Computed values

Within r2SCAN, PtNi [No. 59] is found to have a field gradient Vzz (Ni) of 0.50 ×10²¹ V/m², a field gradient's asymmetry (Ni) of 0.37, a quadrupole coupling size (Ni) of 1.95 MHz, a highest NQR line (Ni) of 0.995 MHz, a field gradient Vzz (Pt) of -4.38 ×10²¹ V/m² and a field gradient's asymmetry (Pt) of 0.21.

Within r2SCAN, VCr4CsSe8 [No. 2] is found to have a field gradient Vzz (Cs) of 9.10 ×10²¹ V/m², a field gradient's asymmetry (Cs) of 0.47, a quadrupole coupling size (Cs) of 0.755 MHz, a highest NQR line (Cs) of 0.158 MHz, a field gradient Vzz (V) of -6.36 ×10²¹ V/m² and a field gradient's asymmetry (V) of 0.39.